Task: estimate the DFT-PBE result for WTi₃CN₃ (space group #156).
Answer: atomic volume 10 Å3/atom

Task: estimate the PBE+D3(BJ) result for SnZr₃SSe₇ (space group #156).
Answer: atomic volume 24 Å3/atom

Task: estimate the PBE+D3(BJ) result for Tl₂Ga₂SSe₃ (space group #156).
Answer: atomic volume 27 Å3/atom

Q: What does DFT-r2SCAN give for zinc-blende GeC (space group F-43m)?
A: The atomic volume is 12 Å3/atom.